Calculated properties

RPA@r2SCAN run on Cu3Sn (I4/mmm) finished: formation energy = -0.02 eV/atom [lab value: Cu3Sn (phase not stated): formation enthalpy = -8 kcal/mol, or -0.0867 eV/atom]
DFT-HSE06 run on TiCuZnCd (Pmmm), on the lattice of TiCuZnAl (remark: doubtful: it relaxed to a cell whose proportions differ from the given one's by over 8%; without LO-TO splitting) finished: highest optical phonon frequency at Γ = 293 cm-1